Calculated properties

[r2SCAN+rVV10, harmonic] NaAuS (Cmcm), element: Na: RMS displacement of Na along one axis at 298 K (r2SCAN+rVV10) = 0.201 Å